First-principles data

With GGA-PBEsol, we obtain for Ti2CoPd (space group P4/mmm) a longitudinal sound velocity v<sub>l</sub> (polycrystalline) of 5.541 km/s, a polycrystalline transverse sound velocity of 2.448 km/s and a Debye temperature derived from elastic moduli of 343.0 K.

With HSE, we obtain for Ge substituting for Ga in AuZn4Ga (space group P4/mmm) (1 in 4) a DOS within ~0.4 eV of E<sub>F</sub> of 0.200 states/eV per atom.

Calculations on the (010) surface of Ba<sub>2</sub>ThAg<sub>2</sub>Se<sub>5</sub> (barium thorium silver selenide) (space group C2/m, No. 12) (8.7 Å thick film) with r2SCAN+SOC (remark: doubtful: it includes the strain energy of another functional's geometry) yield an E<sub>surf</sub> of 0.63 J m⁻².

With HSEsol, we obtain for a (110)-oriented slab of Y-Zr-Zn compound YZrZn<sub>2</sub> (roughly 7 angstroms thick, using the ordered phase's crystallographic axes) a calculated bandgap of 0.00 eV.

With mBEEF, we obtain for the (110) surface of Hf3Pd5 (space group P4/mmm) (9.6 Å film) a DOS within ~0.2 eV of E<sub>F</sub> of 0.599 states/eV per atom.

Calculations on the (11-20) surface of Hf4AuC2P (space group P-6m2) (8.3 Å film) with HSE yield a vacuum work function of 3.76 eV.

With r2SCAN+rVV10+SOC, we obtain for Li<sub>Zn</sub> in Sc-Zr-Rh-Zn compound ScZr<sub>2</sub>Rh<sub>4</sub>Zn (space group R-3m, No. 166) (substitution level 1/4) a DOS within ~0.4 eV of E<sub>F</sub> of 0.506 states/eV per atom.

With GGA-PBEsol, we obtain for Pb1 S2 Se1 Sn2 (space group Cmc2<sub>1</sub>, No. 36) a bulk modulus of 36 GPa.

Calculations on a freestanding sheet of Nb<sub>2</sub>MoS<sub>6</sub> (niobium molybdenum sulfide) with WC yield a vacuum work function of 6.12 eV.

With HSE, we obtain for the Sr-Pd-Au-Ga compound Sr<sub>2</sub>Pd<sub>3</sub>AuGa<sub>4</sub> (space group P-4m2, No. 115) a DOS within ~0.4 eV of E<sub>F</sub> of 0.413 states/eV per atom.

With r²SCAN, we obtain for neutral Al<sub>Sn</sub> in Y-Al-Sn compound YAlSn<sub>2</sub> (space group P4/mmm, No. 123) (32-atom supercell) an average displacement of first-nearest-neighbor atoms away from the defect site of -0.070 Å and a max. displacement of host atoms of 0.111 Å.

With HSE, we obtain for the (001) surface of InAlSe<sub>2</sub> (indium aluminum selenide) (space group C2/c, No. 15) (9.8 Å thick film) an E<sub>surf</sub> of 0.40 J m⁻².